Simulation summary

| Crystal | Symmetry | Case | Theory | Average volume per atom [Å³/atom] |
|---|---|---|---|---|
| Hg3STe2 | C2 | ordered C2 structure with 38% unlike-atom pairs | GGA-PBEsol | 28 |
| Pb3Si4C3 | R3m | - | r²SCAN | 20 |
| IrFe5 | C2/m | - | PET-OMat-S (machine-learned potential) | 12 |
| ZnGaAlS4 | I-4 | under an applied pressure of 0.5 GPa | DFT-LDA | 20 |